DFT results

Q: What does r2SCAN + T-matrix and Boltzmann transport give for Ti incorporated on the Ga sublattice (Ti_Ga) in indium gallium zinc oxide (#160) (ordered host, 1×10²⁰ defects per cm³ in charge state +1, excluding free-carrier scattering) (remark: this method missed its lab check on dopants that give free carriers; the defect's scattering is probably a little low; the real, disordered material conducts heat much less well)?
A: The c-axis lattice thermal conductivity κL at 300 K is 16.9 W/(m K).

Task: estimate the HSE06 (partly with r2SCAN force constants) + T-matrix and Boltzmann transport result for Nb on Si's site in 4H-SiC (P63mc) (4H polytype, quasi-cubic (k) Si site, neutral, 1 unpaired electron, 1e20 defects/cm³) (remark: the same calculation in r2SCAN missed its lab check; leaves out scattering by the defect's spin or reorientation; rough, as its electronic state depends on the k-points; the force constants are rough).
Answer: lattice thermal conductivity perpendicular to the c axis at 300 K 133 W/(m K) and c-axis lattice thermal conductivity κL at 300 K 122 W/(m K)

Q: What does r2SCAN + T-matrix and Boltzmann transport give for interstitial C in β-Ga2O3 (C2/m) (charge +4, no free-carrier scattering, 1e20 defects/cm³, axes b < c < a) (remark: this method missed its lab check on dopants that give free carriers; the defect's scattering is probably a little low)?
A: The κL along a at 300 K is 7.79 W/(m K), the κph (∥ b, T = 300 K) is 10.8 W/(m K) and the κ_lat normal to the ab plane at 300 K is 9.85 W/(m K).

Task: estimate the HSE06 (partly with r2SCAN force constants) + T-matrix and Boltzmann transport result for interstitial C (C_i) in beta-silicon nitride (direction-averaged, defect charge -2, carrier-phonon scattering not included) (remark: the same calculation in r2SCAN missed its lab check on dopants that give free carriers; the defect's scattering is probably a little low; rough, as it's largely extrapolated to long waves; this method makes the pure crystal's conductivity far too high).
Answer: lattice thermal conductivity at 300 K for a defect concentration of 1 × 10²¹ cm⁻³ 30.3 W/(m K)